formula, space group, case, method, result, experimental value
Ge₃Se₄, C2/m, -, r²SCAN+rVV10, density 4.71 g/cm³; energy above competing phases 32 meV/atom; cohesive energy 3.52 eV/atom, -
IrMo₃Te₅, P-1, -, r²SCAN+rVV10, density 7.53 g/cm³; energy above competing phases 32 meV/atom; cohesive energy 4.52 eV/atom; states at Fermi level 0.26 per eV per atom, -
BaCo₂GeO₆, Pbcm, -, r²SCAN+U, density 5.42 g/cm³; energy above competing phases 13 meV/atom, -
elemental tin, P6₁22, spin-paired calculation, DFT-r2SCAN, density 5.17 g/cm³; cohesive energy 3.22 eV/atom, "Sn (I41/amd): density = 7304 kg/m³ (293 K), cohesive energy = 303 kJ/mol (atomisation enthalpy)"